Simulation summary

At the r2SCAN meta-GGA level, ZrPd₂Si₂ in Cmc2₁, orthorhombic shows an E_form of -0.81 eV atom⁻¹. According to DFT-LDA, the (110) face of TiAuAl in F4̄3m, cubic (thickness t = 10.7 Å) (remark: doubtful: it includes the strain energy of another functional's geometry) has a surface formation energy of 2.19 J/m². At the r²SCAN+SOC level, the (001) surface of ScGe3 in Cmcm (7.6 Å film) shows a calculated band-gap energy of 0.00 eV. According to GAM, TaNb2WSe8 in Imm2 (remark: doubtful: the cell's symmetry or starting geometry may have kept it from a lower structure) has a density of states N(E) averaged over approximately E_F ± 0.4 eV of 0.608 states/eV per atom. At the mBEEF level, the point defect Pt_W in tungsten diarsenide in C2/m, monoclinic (16.7% Pt doping) shows a density of states N(E) averaged over approximately E_F ± 0.4 eV of 0.409 states/eV per atom. According to DFT (PBEsol), TaW₅Mo₆ in Immm, orthorhombic has a compression modulus of 293 GPa. According to optB86b-vdW, BaAg₁₀Zn₂ in P1̄, triclinic has a density of states N(E) averaged over approximately E_F ± 0.4 eV of 0.333 states/eV per atom. At the MACE-MPA-0 (machine-learned potential) level, the (010) face of Ru₂Co₃Ni₂ in Cm, monoclinic (thickness t = 7.1 Å) shows a surface formation energy of 2.53 J/m². According to HISS, the (112̄0) face of Cd₂HgSSe₂ in P3m1, trigonal (thickness t = 6.4 Å) has a calculated band-gap energy of 2.41 eV. At the optPBE-vdW level, the (010) face of ordered HgSe₀.₆Te₀.₄ in Imm2, orthorhombic (thickness t = 11.1 Å) shows an electron affinity χ of 5.01 eV. According to HSE06 hybrid DFT, the neutral point defect Se_In (next to 1 Se and 5 Te) in In₄Ga₃Te₆Se in P1̄, triclinic (28-atom simulation cell, with respect to the elemental phases) (remark: doubtful: it includes the strain energy of another functional's geometry) has a defect formation energy of 1.08 eV. At the r²SCAN+rVV10 level, the neutral point defect Va_Ni in SrNi₂Si₂ in I4/mmm, tetragonal (25-atom simulation cell, with respect to the elemental phases) shows a defect formation energy of 1.60 eV. According to DFT (PBEsol), the neutral point defect Ba_Mg in BaMgGa₃ in I4̄m2, tetragonal (supercell of 25 atoms) has a density of states N(E) averaged over approximately E_F ± 0.4 eV of 0.414 states/eV per atom. At the DFT (PBEsol) level, the neutral point defect Nb_Zr (site 2 of 2) in Hf₂Zr₅NbN₈ in P2/m, monoclinic (32-atom simulation cell, with respect to the elemental phases) shows a defect formation energy of 1.54 eV. According to r2SCAN meta-GGA, the (001) face of TaCuGe in Pnma, orthorhombic (thickness t = 7.4 Å) has a nearest-neighbor distance averaged over all atoms of 2.506 angstrom, a distance between the top and bottom atomic planes of the slab of 6.256 angstrom and a separation of the closest pair of atoms of 2.410 angstrom. At the HSEsol+SOC level, the (101) surface of Ba5Mg4Ga in P4/mmm (8.1 Å film) shows a calculated band-gap energy of 0.00 eV. At the DFT (PBEsol) level, Co₂IrPtAl₁₂ in Pm, monoclinic shows an avg. distance from Pt to its 12 NNs of 2.712 angstrom and an avg. distance from Ir to its 12 NNs of 2.689 angstrom. According to r2SCAN meta-GGA, the (11-20) surface of KBiS2 in P-3m1 (8.1 Å film) has a surface formation energy of 0.35 J/m². At the DFT (PBEsol) level, the (100) face of CoCu₅Al in I4mm, tetragonal (thickness t = 3.9 Å) shows a net spin moment of 0.24 μ_B/atom. At the HISS level, the (100) face of HfNi₂Si₂ in P4/nmm, tetragonal (thickness t = 5.5 Å) shows a calculated band-gap energy of 0.00 eV. At the r2SCAN meta-GGA level, a (001) film of Cu₂Al (≈11 Å thick, Al → In substitution at the outermost Al sites) shows a density of states N(E) averaged over approximately E_F ± 0.2 eV of 0.345 states/eV per atom. At the MS0 level, the (0001) face of Au₃Ag in P6₃/mmc, hexagonal (thickness t = 4.8 Å) (remark: doubtful) shows a density of states N(E) averaged over approximately E_F ± 0.2 eV of 0.193 states/eV per atom. At the HSE06 hybrid DFT level, the (010) face of Cu₂CdIn₂Se₅ in Cm, monoclinic (thickness t = 6.2 Å) shows an electron affinity χ of 4.60 eV. According to r2SCAN meta-GGA, Sn substituting for Pd in pyrite-type PdN2 in Pa-3 (1 in 16) has a unit-cell parameter a of 5.004 angstrom. At the HSE06 hybrid DFT level, Al5PSb4 in R3m shows a calculated largest eigenvalue gap in the neighborhood of the Fermi level of 0.968 eV and a calculated gap between the highest occupied and lowest unoccupied levels of 0.968 eV. According to AM05, the point defect Pd_Ca in fluorite calcium fluoride (substitution level 1/8) has a net spin magnetization integrated over the cell of 2 μB and a maximum site-projected spin moment of 1.369 μB. According to HISS, the (11-20) surface of SrNi2Ge in R-3m (8.2 Å film) (remark: doubtful: it includes the strain energy of another functional's geometry) has a surface formation energy of 1.25 J/m². According to BEEF-vdW, MnCoPtNi6 in Cm (remark: doubtful: it includes the strain energy of another functional's geometry) has an E_form of -0.03 eV atom⁻¹. At the HSE06 hybrid DFT level, the neutral point defect Va_Ac in Na₂AcYS₄ in P2/m, monoclinic (supercell of 32 atoms) shows a calculated largest eigenvalue gap in the neighborhood of the Fermi level of 2.487 eV, a calculated gap between the highest occupied and lowest unoccupied levels of 0.000 eV, a net spin magnetization integrated over the cell of 3 μB and a maximum site-projected spin moment of 0.492 μB. At the r²SCAN+rVV10 level, the neutral point defect Fᵢ in RbZn₄As₃ in P4/mmm, tetragonal (32-atom simulation cell, with respect to the elemental phases) (remark: doubtful: it includes the strain energy of another functional's geometry) shows a defect formation energy of -2.70 eV. According to HSE06 hybrid DFT, the neutral point defect Va_Sb in ordered InAs₀.₅Sb₀.₅ in Pmc2₁, orthorhombic (32-atom simulation cell, with respect to the elemental phases) (remark: doubtful: it includes the strain energy of another functional's geometry) has a defect formation energy of 2.63 eV. According to r2SCAN meta-GGA, the (112̄0) face of ordered Hf₀.₅Zr₀.₅Sb₀.₅As₀.₅ in P3̄m1, trigonal (thickness t = 9.7 Å) has a surface formation energy of 1.48 J/m².